HSE06+D3(BJ) run on Sb2Te2S, sheet (remark: doubtful: it includes the strain energy of another functional's geometry) finished: E_mix (reference: Sb2Te3 and Sb2S3 sheets of the same type) = 18.46 meV per atom